{"formula": "tetragonal CaZnGa2Al intermetallic", "sg": "I-4m2", "xc": "r2SCAN+SOC", "formation energy [eV per atom]": -0.44}